Computed values

Formula & Space group & System & Theory & Cleavage energy [J/m²] \\
\hline
Ni$_2$SeTe & P4mm, No. 99 & isolated sheet, layer count 1 & DFT (LDA) & 0.71 \\
2H-SnS2 & P-3m1 & sheet, 4 layers & PBE+D3(BJ) & 0.33 \\
In$_2$TeSe & R3m, No. 160 & isolated sheet, layer count 1 & MACE-MPA-0+D3(BJ) (machine-learned potential) & 0.31 \\
Ga$_2$SeS & P6$_3$mc, No. 186 & isolated sheet, 2-layer-thick film & PBE+D3(BJ) & 0.30 \\
Bi$_2$OS$_2$ & P4/nmm, No. 129 & isolated sheet, layer count 1 & PBE+D3 & 0.67 \\
Mo$_3$SSe$_3$Te$_2$ & Cm, No. 8 & isolated sheet, layer count 1 & MACE-MPA-0+D3(BJ) (machine-learned potential) & 0.49 \\
hafnium ditelluride & P$\bar{3}$m1, No. 164 & isolated sheet, 4-layer-thick film & PBE+D3(BJ) & 0.55 \\
MgAl2H8 & P-3m1 & sheet, 2 layers & PBE+D3(BJ) & 0.39 \\
BiSbTe3 & R3m & sheet, 2 layers & DFT (LDA) & 0.31 \\
Bi2SSeTe & R3m, no. 160 & two-dimensional crystal, 3 layers thick & PBE+D3(BJ) & 0.46 \\
InTe & P63/mmc & sheet, 2 layers & PBE+D3(BJ) & 0.30 \\
3R-molybdenum diselenide & R3m, No. 160 & isolated sheet, 2-layer-thick film & PET-OMAD-S+D3(BJ) (machine-learned potential) & 0.90 \\